formula; space group; case; method; remark; result
MgBeSe2; Cm; -; GGA-PBEsol; without LO-TO splitting; highest-frequency Γ mode without LO–TO splitting 506 1/cm
GaNi2SbZr2; #43; Zr-site Ta, 1 out of 8; HSE06 hybrid DFT; -; "calculated widest DOS gap near the Fermi level EF 0.672 eV; calculated E_LUMO − E_HOMO 0.000 eV"
Ba2Bi (100); #139; 7.8 Å thick; WC; doubtful: it includes the strain energy of another functional's geometry; surface energy per unit area 0.63 J m-2
NaAgCl6; P-1; Br substituting for Cl (3-fold site), 1 in 24; HLE17; -; "calculated widest DOS gap near the Fermi level EF 2.124 eV; calculated E_LUMO − E_HOMO 0.827 eV"
CoPdP; P4/nmm; (100) surface, 3.6 Å film; r2SCAN meta-GGA; -; surface energy per unit area 1.76 J m-2
Zr6AuSn; Pm-3; -; r²SCAN+SOC; -; average DOS within approximately ±0.4 eV of the Fermi level 0.794 states/eV per atom
ordered Zn0.5Cd0.5Ac2O4; #65; -; MACE-MPA-0 (machine-learned potential); doubtful: the cell and its end members may not have kept one structure; energy of mixing ΔE_mix (reference states: ZnAc2O4 and CdAc2O4, both in space group I4/mmm) -1.970 meV per atom
CoRh2W; -; (100) surface slab, t_film ≈ 8 Å, surface ∥ parent {0001}_hex, Cu replacing the outermost Co; HISS; doubtful: a missing or small moment may come from starting with too little spin, or none; work function Φ 5.23 eV
ordered Hf0.8Ti0.2S0.2Se1.8; #8; two-dimensional structure, 1L; optB88-vdW; doubtful: it includes the strain energy of another functional's geometry; formation energy from the elements -1.30 eV atom⁻¹
Mo2NbReS8; #25; neutral Nb-on-Mo antisite defect (site 1 of 2), 24-atom supercell, referenced to the pure elements; r²SCAN+D3(BJ); -; defect formation energy -1.99 eV
Hf2ZrV2Se10; C2/m; sheet, 1 layer; rVV10; -; calculated band gap Eg 0.00 eV
Au2CoZn5 (100); #139; 3.9 Å thick; GGA-PBEsol; -; work function Φ 4.56 eV
Si2TaZr2 (100); #127; 17.1 Å thick; LDA (VWN); -; average DOS within approximately ±0.2 eV of the Fermi level 0.721 states/eV per atom
LaPd6In; P4/mmm; neutral La vacancy, 32-atom cell, from the pure elements; PET-OMat-S (machine-learned potential); -; defect formation energy 5.00 eV
CrSeBr; -; sheet; HISS; -; "calculated widest DOS gap near the Fermi level EF 1.773 eV; calculated E_LUMO − E_HOMO 1.773 eV; largest single-site spin moment (m_max) 3.110 Bohr magnetons"
Al3MoSc2; #166; -; DFT-LDA; -; average DOS within approximately ±0.4 eV of the Fermi level 0.740 states/eV per atom